Task: estimate the ωB97M-V/SMD//B3LYP-D4 result for the intermediate in the aqueous cleavage of the Si-Cl bond of SiCl(OH)2-Cl by water (3 further explicit waters, in pure water, associative path; at this point: adduct).
Answer: WBI of the Si–Cl bond to the leaving group 0.78, IAO partial charge of the central Si 1.63 e and IAO atomic charge on the departing Cl atom -0.41 e